First-principles data

With PBEsol, we obtain for In2IrSr(0 0 1) [Cmcm] (film 12.1 angstroms in thickness) a vacuum work function of 3.8 eV.

Calculations on Te substituting for Sb (8-fold site) in BaCaZnSb2 [Cmc21] (1 in 12) with vdW-DF2 (remark: doubtful: it includes the strain energy of another functional's geometry) yield a substitutional energy of -0.6 eV.

With r2SCAN+D3(BJ)-ATM, we obtain for tetragonal IrV(1 0 1) (film 4.4 angstroms in thickness) (remark: doubtful) a density of states N(E) averaged over approximately EF ± 0.2 eV of 1.143 states/eV per atom.

Calculations on Ca2Fe2Ge2N(0 1 0) [C2/m] (film 3.9 angstroms in thickness) with HSE06 yield a density of states N(E) averaged over approximately EF ± 0.2 eV of 0.256 states/eV per atom.